[PBEsol] MgSeO₃·3H₂O [P2₁3]: mass per unit volume = 2.46 g/cc, energy relative to the most stable decomposition products = 62 meV per atom
[the study of a defect (r2SCAN+rVV10, against HSE06's band edges)] HgCdZn2Te4 [I-4], interstitial H: E_form (mid-gap Fermi level, growth conditions favoring the defect) = 1.77 eV